Calculated properties

formula; functional; remark; segregation energy from the energetically most favorable site in bulk ruthenium (negative if exothermic) [eV]
O diffusion along the Σ7 (0001) twist grain boundary in hcp Ru; PBEsol; the same calculation in r2SCAN missed its lab check; -1.31